[rev-vdW-DF2] the reaction Ir(MeCp)(chd)* → Ir(MeCp)* + chd* on Ir(211) precovered with 5.5 H per nm², 1.82 nm² cell, chd: 1,3-cyclohexadiene: Ir-C separation at the saddle point for the dissociating bond = 2.80 Å, magnitude of the TS imaginary frequency with the slab atoms held fixed = 69 cm-1, total net Bader charge of the adsorbed species in the TS geometry = -0.07 e, ZPE correction to the forward barrier = -0.04 eV
[RPBE at r2SCAN's lattice] cubic indium monophosphide [F-43m], phosphorus self-interstitial, charge 0, Cs symmetry, local vibrational mode: the highest of 3 found about its light atoms, mainly a stretch of P-P: harmonic wavenumber for a supercell of 64 lattice sites with single-k-point sampling = 487 cm-1
[r2SCAN] platinum dialuminide [Fm-3m], substitutional lithium on the platinum site (remark: not checked against measurements): Li impurity formation energy, referenced to bulk Li and bulk Pt = 3.73 eV
[optB86b-vdW on r2SCAN geometries] rhodium aluminide [Pm-3m], scandium diffusion via vacancies, Al-site substitutional–vacancy pair, vacancy also on the Al site (remark: not checked against measurements; activation energies built on it missed their lab check): migration barrier in all three dimensions = 2.17 eV, highest saddle-point energy for solute jumps, relative to the most stable solute–vacancy pair = 2.17 eV
[rev-vdW-DF2//r2SCAN+rVV10] β-Si3N4(0001) surface bearing 6.0 OH and 6.0 NH per nm², with 5.3 HCl per nm² adsorbed, 1.50 nm² supercell (remark: a rebuilt layer, which a real surface needn't reach; the starting surface has a lower form): shift of the vacuum level from the unmodified surface, relative to the potential deep in the slab = 0.50 eV
[harmonic transition-state theory on optB88-vdW//rev-vdW-DF2] reaction Rh(CH2CHCHCH2)(Cp)* → Rh(CH2CHCHCH)(Cp)* + H* on Rh(111) precovered with 7.6 CO per nm², supercell area of 1.57 nm² (remark: the same calculation in rev-vdW-DF2 missed its lab check on clean surfaces' barriers; only an estimate, as no saddle converged; may be too fast, as any rise to the separated fragments isn't counted): decadic logarithm of the reactive sticking coefficient at 300 °C in the absence of blocking by the layer = 0.0
[RPBE on rescaled r2SCAN geometries] aluminium [Fm-3m], bound vacancy–bromine pair (remark: not checked against measurements; the small cell strains the interstitial, raising its energy): base-10 logarithm of the number of vacancies per host atom needed to bind half of the bromine atoms at 100 °C = -40.7, base-10 logarithm of the number of vacancies per host atom needed to bind half of the bromine atoms at 400 °C = -22.9, base-10 logarithm of the number of vacancies per host atom needed to bind half of the bromine atoms at 800 °C = -14.7
[HSE06] 4H-carborundum, substitutional titanium on the silicon site next to the hydrogen interstitial, most stable geometry for each charge state (remark: not checked against measurements): defect relaxation volume in charge state -1 at EF = E_VBM = 7.8 Å^3, Ω_rel for q = -1 with EF at the conduction-band minimum = 7.5 Å^3, change in formation energy per unit tensile biaxial strain in the (001) plane for charge state -1 with the Fermi level at the valence band maximum = -192 meV/%, dE_f/dε for uniaxial stress ∥ [100] (ε > 0 in tension, q = -1, EF = E_VBM, min. over orientations) = -77 meV/%, strain coefficient of the formation energy (tension positive) for uniaxial loading along [100] with free lateral relaxation, most positive over orientations, charge -1, Fermi level at EV = -75 meV/%
[HSE06 on r2SCAN geometries] amorphous In-Ga-Zn-O (In:Ga:Zn = 4:2:3), O atom (bonded to 2 Ga and 1 Zn; 2.80 Å from the defect) at interstitial H (charge -1; as H on metal; nearest metals Zn at 1.6 Å, In at 2.0 Å, Zn at 2.7 Å, Zn at 2.8 Å and Zn at 3.1 Å) (remark: such values missed their lab check; a learned potential made the glass; usually not the lowest form at this charge; includes a lasting rearrangement of the glass): ¹⁷O NMR quadrupolar coupling parameter C_Q = 5.52 MHz
[r2SCAN+rVV10] non-crystalline SiO2 of normal mass density from a bond-switching simulation, one HF molecule, guest stationary in the most stable position of one cell, its centre 2.6 Å from the nearest atom of the empty glass, nearest guest–host pair H–O at 1.66 Å (remark: the glass is a bond-switching model): maximum guest harmonic frequency in the frozen-host approximation = 3490 cm-1, guest harm. vib. freq. (2nd highest, glass fixed) = 750 cm-1, 3rd highest guest harmonic frequency in the frozen-host approximation = 670 cm-1, 4th highest harmonic frequency from the guest-only partial Hessian = 210 cm-1, 5th highest harmonic frequency from the guest-only partial Hessian = 110 cm-1, 6th highest harmonic frequency from the guest-only partial Hessian = 70 cm-1
[RPBE ΔSCF on r2SCAN+rVV10 geometries] Ta(110) (clean surface), surface Ta atom (bonded to 10 Ta, and to F of the adsorbate; 0.1 Å above the adsorbate-free surface's top heavy atom; one of 2 alike) beside reacted HF (split into F (on Ta) and H (on Ta)), surface concentration Γ = 0.81 nm⁻² (remark: its lab check passed, but had no case like this; other products may be lower): EB(Ta 4f7/2) (EF = 0, calibrated to one experimental line) = 22.19 eV, tantalum 4f7/2 core-electron binding energy shift (ΔCEBE) from the same level in the substrate = 0.62 eV
[RPBE//r2SCAN+rVV10] bare monoclinic ZrO2(001), etch step *ZrBr2 + HBr(g) → *ZrBr2-Br + H (on 1 O), where Br is shared with Zr (HBr splitting its H-Br bond; once the site has reacted with 2 HBr), 1.07 nm² cell (remark: not checked against measurements; the surface is metastable, as it has a lower form): binding energy of the reactant to the surface (negative if bound) = 0.17 eV
[HSE06 (partly with r2SCAN force constants) + T-matrix and Boltzmann transport] ZnInGaO4 [R3m], Y on Zn's site, ordered model, charge +1, no free-carrier scattering, 1e20 defects/cm³ (remark: the same calculation in r2SCAN missed its lab check on dopants that give free carriers; the defect's scattering is probably a little low; the real, disordered material conducts heat much less well): mean defect-induced phonon scattering rate at 0.5 THz = 0.042 ns⁻¹, mean defect-induced phonon scattering rate at 1 THz = 0.69 ns⁻¹, mean defect-induced phonon scattering rate at 1.5 THz = 6.5 ns⁻¹
[LAK on r2SCAN+rVV10 geometries] 2H-WS2:Os (P63/mmc, [Os] = 7.7×10²⁰ cm⁻³, 4.17% of W sites), bulk layered crystal, periodic neutral dopants, undoped r2SCAN+rVV10 lattice, site symmetry mm2, no SOC (remark: not checked against measurements; one dopant per cell can't show mixed charge states): number of itinerant carriers in the host bands per dopant = 0.00
[r2SCAN-D4/SMD//B3LYP-D4] splitting of Si(CH3)(OH)2–OSiH3 (a cluster mimicking low-k organosilica) at the Si–O bond by OH⁻ under aqueous conditions, microsolvated with 1 extra H2O, 1 mol·L⁻¹ etchant, associative (via adduct) (remark: this method missed its lab check; the change with temperature is unreliable; with so few waters the barrier may be far off): log10 k (Eyring, per bond, k in s⁻¹, 80 °C, 1 M etchant) = 4.6
[HSE06 ΔSCF on r2SCAN geometries] a-GaZnO (Ga:Zn = 1:5), Zn atom (neighbours O at 1.92, 1.94, 1.96 and 2.05 Å; nearest metal Ga at 2.73 Å), pristine, quenched model 6 (remark: not checked against measurements; a learned potential made the glass): ΔBE(Zn 2p) relative to the Zn mean in the defect-free film = 0.15 eV
[PBEsol] Cd-doped wurtzite ZnS with Cd on 16.7% of cation sites, fully relaxed Zn40Cd8S48 supercell, one special quasi-random structure (remark: not checked against measurements): static dielectric constant perpendicular to c at fixed strain = 8.87, static k value along c at fixed strain = 9.43, electronic dielectric constant in the basal plane = 6.04, εzz^∞ (z ∥ c) = 6.17
[HSE06] anatase TiO2 [I41/amd], Mn on Ti's site, charge +1, spin 2, about Cs symmetry, nucleus: O with 1 Mn at 1.90 Å and 2 Ti at 1.94 to 1.99 Å, 1.9 Å from the atom with the most spin (remark: a lower, rearranged state exists; a state with opposed spins is lower; the ground state is unsure): isotropic hyperfine parameter a for ¹⁷O = -0.02 MHz, ¹⁷O anisotropic hfi parameter (A∥ − a)/2 = -2.57 MHz, ¹⁷O NQCC = 3.17 MHz, EFG asymmetry parameter η = 0.74, ∫(ρ↑ − ρ↓) dV over the atom's Voronoi cell = 0.015 electrons, net p-electron spin within the atom's projector augmented-wave sphere = 0.006 electrons
[rev-vdW-DF2] the reaction PtF6* + Si* → PtF5* + SiF* on Pt(111) (remark: this method missed its lab check; the saddle is only one stage's, and another may be higher; a lower minimum lies just before the saddle; DFT didn't follow the whole path; the top lies below the separated reactants or products): activation barrier from reactants adsorbed at infinite separation = -0.07 eV
[r2SCAN] hafnium(III) nitride [Fm-3m], Sb in solid solution, chemical-potential range limited by precipitation of the pure elements or by vacancies forming spontaneously, without other compounds as competing phases (remark: this method missed its lab check): equilibrium Ea for Hf-vacancy-assisted diffusion from the ground-state site, Hf-rich = 4.99 eV, Hf-rich equilibrium activation enthalpy of diffusion via V_N, with its most stable site as the zero of energy = 2.81 eV, N-rich equilibrium activation enthalpy of diffusion via V_Hf, with its most stable site as the zero of energy = 3.90 eV, equilibrium Ea for N-vacancy-assisted diffusion from the ground-state site, N-rich = 5.27 eV
[r2SCAN+rVV10] acetic acid adsorbed on graphite(0001), associative (non-dissociative) adsorption at 0.77 nm⁻²: surface preparation energy (distortion to the adsorption geometry) = 0.00 eV, E_def(adsorbate) = 0.00 eV, adsorbate-surface interaction energy relative to the deformed fragments = -0.36 eV, E_ads,nl (nonlocal dispersion part of the adsorption energy) = -0.24 eV
[DD-r2SCAN] wurtzite BeO [P63mc], B on Be's site next to interstitial H, in its lowest form at each charge (remark: not checked against measurements): lowest of the three principal elastic dipole components, charge -2, Fermi level pinned to the VBM (positive = lattice dilation) = 7.6 eV, intermediate principal component of the defect elastic dipole in charge state -2, Fermi energy at the valence-band maximum, positive for a defect that expands the host = 27.1 eV, largest principal value of the elastic dipole tensor in charge state -2 with the Fermi level at the VBM (positive for lattice expansion) = 35.6 eV
[B3LYP-D4/C-PCM] the first intermediate in the aqueous oxidation of the Si-Si bond of Si(OH)3-SiH2OH (a cluster model of silicon) by H2O2, 3 further explicit waters, etchant at 1 mol/L, multistep oxidation; at this point: adduct: length of the Si–Si bond to the leaving group = 2.374 Å
[r2SCAN+rVV10] FE PbZr0.5Ti0.5O3 (tetragonal, P4mm, (001) orientation) contacted on both sides by TiN(001) electrodes shorted together, 16 cation planes thick, ending in (Zr,Ti)O2 below and PbO above, ordered alloy, rock-salt TiN strained to fit the film, abrupt single-domain model, polarized away from the top interface, planes counted from the interface that the polarization points away from (remark: not checked against measurements; the electrode is strained by up to 5.5%): local density of states at the Fermi energy in cation plane 13 = 0.027 per eV per cation, local density of states at the Fermi energy in cation plane 14 = 0.66 per eV per cation, local density of states at the Fermi energy in cation plane 15 = 0.028 per eV per cation, local density of states at the Fermi energy in cation plane 16 = 0.30 per eV per cation